First-principles data

compound	space group	system	theory	remark	density of states within about 0.4 eV of the Fermi level [states/eV per atom]
Zr2TiHfN4	P2/m	superlattice with 2/2 periodicity	GGA-PBEsol	-	0.358
AlWTiC	P63mc	-	GGA-PBE	-	0.419
Ta2MoWN4	P-6m2	1 + 1 superlattice	PW91	-	0.422
W2VCrN4	P2/m	1 + 1 superlattice	GGA-PBE	-	0.539
C15 HfFe2	Fd-3m	-	GGA-PBE	doubtful	0.808
InGaAsBi	Pmm2	-	r²SCAN	-	0.070
Hf4CN3	C2/m	-	optB86b-vdW	-	0.263
Nb2Ta2AsP3	Pm	superlattice with 2/2 periodicity	GGA-PBE	-	0.237